First-principles data

Within DFT-r2SCAN, H at the (11-23)[1-100] symmetric tilt grain boundary in hcp Ru (one solute atom per 0.83 nm²) (remark: this method missed its lab check) is found to have a minimum segregation energy over all sites, relative to an interstitial site in bulk Ru (negative if bound) of -0.21 eV.